Calculated properties

We ran DFT-r2SCAN on orthorhombic TiO2 [#62] and found that its B_0 is 26 GPa. As measured, TiO2 (phase not stated) has a bulk modulus of 214 GPa.
When rhombohedral Ba7Fe(BO3)6 [#148] is calculated with r2SCAN+U, the B_0 is 66 GPa.
When cubic Hf2MnFe [#225] is calculated with DFT-r2SCAN, the B_0 is 93 GPa.
When orthorhombic Ba2GeN2 [#64] is calculated with DFT-r2SCAN, the B_0 is 51 GPa.